{"compound": "V + Cr system (two neutral atoms in free space)", "system": "lowest-energy state found, with respect to the isolated atoms", "method": "scalar-relativistic LDA", "remark": "not checked against measurements", "interaction energy (1.1 Å apart) [eV]": 21.57, "interaction energy (1.2 Å apart) [eV]": 8.487, "interaction energy (1.3 Å apart) [eV]": 1.221, "interaction energy (1.4 Å apart) [eV]": -2.360, "interaction energy (1.5 Å apart) [eV]": -3.726, "interaction energy (1.6 Å apart) [eV]": -4.026}
{"compound": "Be + Rh system (two neutral atoms in free space)", "system": "lowest-energy state found, with respect to the isolated atoms", "method": "scalar-relativistic MP2", "remark": "not checked against measurements", "interaction energy (0.9 Å apart) [eV]": 45.22, "interaction energy (1 Å apart) [eV]": 26.28, "interaction energy (1.1 Å apart) [eV]": 14.95, "interaction energy (1.2 Å apart) [eV]": 8.235, "interaction energy (1.3 Å apart) [eV]": 3.925, "interaction energy (1.4 Å apart) [eV]": 0.934}
{"compound": "He + Ca system (two neutral atoms in free space)", "system": "lowest-energy state found, with respect to the isolated atoms", "method": "scalar-relativistic r²SCAN", "remark": "not checked against measurements", "interaction energy (0.05 Å apart) [eV]": 8186.0, "interaction energy (0.07 Å apart) [eV]": 5227.6, "interaction energy (0.1 Å apart) [eV]": 3120.0, "interaction energy (0.125 Å apart) [eV]": 2209.2, "interaction energy (0.15 Å apart) [eV]": 1648.7, "interaction energy (0.2 Å apart) [eV]": 1018.6}
{"compound": "an isolated pair of neutral Ga and Cs atoms", "system": "lowest electronic state found, relative to the separate atoms", "method": "scalar-relativistic MP2", "remark": "not checked against measurements", "interaction energy (1 Å apart) [eV]": 192.6, "interaction energy (1.1 Å apart) [eV]": 126.7, "interaction energy (1.2 Å apart) [eV]": 85.86, "interaction energy (1.3 Å apart) [eV]": 59.25, "interaction energy (1.4 Å apart) [eV]": 41.30, "interaction energy (1.5 Å apart) [eV]": 28.97}
{"compound": "an isolated pair of neutral Mg and Hf atoms", "system": "lowest electronic state found, relative to the separate atoms", "method": "scalar-relativistic r²SCAN", "remark": "not checked against measurements; lacks spin-orbit coupling, which matters here", "interaction energy (1.5 Å apart) [eV]": 15.76, "interaction energy (1.6 Å apart) [eV]": 11.25, "interaction energy (1.8 Å apart) [eV]": 6.038, "interaction energy (2 Å apart) [eV]": 3.084, "interaction energy (2.2 Å apart) [eV]": 1.384, "interaction energy (2.4 Å apart) [eV]": 0.424}
{"compound": "Ne + Xe system (two neutral atoms in free space)", "system": "lowest-energy state found, with respect to the isolated atoms", "method": "scalar-relativistic MP2", "remark": "the same calculation in r2SCAN missed its lab check on noble gases' repulsion below 80 eV", "interaction energy (1.2 Å apart) [eV]": 42.34, "interaction energy (1.3 Å apart) [eV]": 29.73, "interaction energy (1.4 Å apart) [eV]": 21.51, "interaction energy (1.5 Å apart) [eV]": 15.86, "interaction energy (1.6 Å apart) [eV]": 11.75, "interaction energy (1.8 Å apart) [eV]": 6.367}
{"compound": "Cu + Ta system (two neutral atoms in free space)", "system": "lowest-energy state found, with respect to the isolated atoms", "method": "scalar-relativistic r²SCAN", "remark": "not checked against measurements; lacks spin-orbit coupling, which matters here", "interaction energy (1 Å apart) [eV]": 142.6, "interaction energy (1.1 Å apart) [eV]": 86.53, "interaction energy (1.2 Å apart) [eV]": 52.66, "interaction energy (1.3 Å apart) [eV]": 32.07, "interaction energy (1.4 Å apart) [eV]": 19.50, "interaction energy (1.5 Å apart) [eV]": 11.52}
{"compound": "He + Cr system (two neutral atoms in free space)", "system": "lowest-energy state found, with respect to the isolated atoms", "method": "scalar-relativistic MP2", "remark": "not checked against measurements; less sure, as one determinant describes the pair poorly", "interaction energy (0.05 Å apart) [eV]": 9666.6}
{"compound": "N + Hg system (two neutral atoms in free space)", "system": "lowest-energy state found, with respect to the isolated atoms", "method": "scalar-relativistic PBE0", "remark": "not checked against measurements", "interaction energy (1.1 Å apart) [eV]": 38.37, "interaction energy (1.2 Å apart) [eV]": 23.70, "interaction energy (1.3 Å apart) [eV]": 14.54, "interaction energy (1.4 Å apart) [eV]": 8.863, "interaction energy (1.5 Å apart) [eV]": 5.402, "interaction energy (1.6 Å apart) [eV]": 3.349}
{"compound": "Ca + Co system (two neutral atoms in free space)", "system": "lowest-energy state found, with respect to the isolated atoms", "method": "scalar-relativistic PBE0", "remark": "not checked against measurements", "interaction energy (1.1 Å apart) [eV]": 35.29, "interaction energy (1.2 Å apart) [eV]": 20.83, "interaction energy (1.3 Å apart) [eV]": 11.99, "interaction energy (1.4 Å apart) [eV]": 6.815, "interaction energy (1.5 Å apart) [eV]": 3.966, "interaction energy (1.6 Å apart) [eV]": 2.511}
{"compound": "Li + Ne system (two neutral atoms in free space)", "system": "lowest-energy state found, with respect to the isolated atoms", "method": "scalar-relativistic Hartree-Fock", "remark": "not checked against measurements", "interaction energy (0.25 Å apart) [eV]": 483.3, "interaction energy (0.3 Å apart) [eV]": 326.1, "interaction energy (0.35 Å apart) [eV]": 232.8, "interaction energy (0.4 Å apart) [eV]": 175.1, "interaction energy (0.45 Å apart) [eV]": 138.2, "interaction energy (0.5 Å apart) [eV]": 112.7}
{"compound": "Ta + Tl system (two neutral atoms in free space)", "system": "lowest-energy state found, with respect to the isolated atoms", "method": "scalar-relativistic ωB97M-V", "remark": "not checked against measurements", "interaction energy (0.45 Å apart) [eV]": 7790.2, "interaction energy (0.5 Å apart) [eV]": 5447.1, "interaction energy (0.6 Å apart) [eV]": 2788.1, "interaction energy (0.7 Å apart) [eV]": 1544.4, "interaction energy (0.8 Å apart) [eV]": 895.1, "interaction energy (0.9 Å apart) [eV]": 537.4}
{"compound": "Zr + Tc system (two neutral atoms in free space)", "system": "lowest-energy state found, with respect to the isolated atoms", "method": "scalar-relativistic Hartree-Fock", "remark": "not checked against measurements", "interaction energy (1.3 Å apart) [eV]": 41.08, "interaction energy (1.4 Å apart) [eV]": 24.63, "interaction energy (1.5 Å apart) [eV]": 14.66, "interaction energy (1.6 Å apart) [eV]": 8.916, "interaction energy (1.8 Å apart) [eV]": 3.718, "interaction energy (2 Å apart) [eV]": 1.584}
{"compound": "Sc + Ti system (two neutral atoms in free space)", "system": "lowest-energy state found, with respect to the isolated atoms", "method": "scalar-relativistic r²SCAN", "remark": "not checked against measurements", "interaction energy (0.2 Å apart) [eV]": 8853.9, "interaction energy (0.25 Å apart) [eV]": 5567.3, "interaction energy (0.3 Å apart) [eV]": 3649.1, "interaction energy (0.35 Å apart) [eV]": 2469.9, "interaction energy (0.4 Å apart) [eV]": 1720.4, "interaction energy (0.45 Å apart) [eV]": 1238.4}
{"compound": "V + Cd system (two neutral atoms in free space)", "system": "lowest-energy state found, with respect to the isolated atoms", "method": "scalar-relativistic PBE0", "remark": "not checked against measurements", "interaction energy (2 Å apart) [eV]": 2.746, "interaction energy (2.2 Å apart) [eV]": 0.966, "interaction energy (2.4 Å apart) [eV]": 0.122, "interaction energy (2.6 Å apart) [eV]": -0.232}
{"compound": "Nb + Au system (two neutral atoms in free space)", "system": "lowest-energy state found, with respect to the isolated atoms", "method": "scalar-relativistic PBE0", "remark": "not checked against measurements", "interaction energy (1.4 Å apart) [eV]": 40.22, "interaction energy (1.5 Å apart) [eV]": 25.33, "interaction energy (1.6 Å apart) [eV]": 15.68, "interaction energy (1.8 Å apart) [eV]": 5.087, "interaction energy (2 Å apart) [eV]": 0.398, "interaction energy (2.2 Å apart) [eV]": -1.599}